Simulation summary

* Cs2PdAuO4 in No. 38: r2SCAN meta-GGA formation enthalpy -0.91 eV per atom
* ScNbFeSi2 in No. 12: HSE06 hybrid DFT (remark: doubtful: it includes the strain energy of another functional's geometry) formation enthalpy -0.45 eV per atom
* Pd2AgSn in No. 225: rev-vdW-DF2 (remark: doubtful: it includes the strain energy of another functional's geometry) formation enthalpy -0.26 eV per atom
* delta-gallium monoselenide in No. 186, two-dimensional crystal, 1 layer: MACE-MPA-0+D3(BJ) (machine-learned potential) formation enthalpy -0.54 eV per atom
* Bi2In2Ga2Se9 in No. 12: rev-vdW-DF2 formation enthalpy -0.41 eV per atom
* La5Tl3 in No. 140: HSE06 hybrid DFT (remark: doubtful: it includes the strain energy of another functional's geometry) formation enthalpy -0.47 eV per atom
* ZrTaSnSe6 in No. 8, two-dimensional crystal, 1 layer: TM (remark: doubtful: it includes the strain energy of another functional's geometry) formation enthalpy -0.81 eV per atom
* Ta3Nb5N12 in Pm: DFT (PBEsol) formation enthalpy -1.16 eV per atom
* ZnBi2F8 in No. 12: PET-MAD-S 1.6 (machine-learned potential) formation enthalpy -2.61 eV per atom
* LaZnAsN in No. 160: HSE06 hybrid DFT (remark: doubtful: it includes the strain energy of another functional's geometry) formation enthalpy -0.75 eV per atom
* Ga2AlTe3 in No. 12: rev-vdW-DF2 formation enthalpy -0.35 eV per atom
* MgCd6SeTe6 in No. 160: DFT (PBEsol) formation enthalpy -0.48 eV per atom